- reaction Ru(Cp)* → Ru(cyclo[CCHCHCHCH])* + H* on Al-terminated RuAl(100): harmonic transition-state theory on rev-vdW-DF2 (remark: this method missed its lab check on barriers) 200 °C forward rate constant, log10(k/s⁻¹) -9.8, 300 °C forward rate constant, log10(k/s⁻¹) -5.9, 400 °C forward rate constant, log10(k/s⁻¹) -3.2, log10 of the backward rate constant in site⁻¹ s⁻¹ at 300 °C and unit coverages 2.6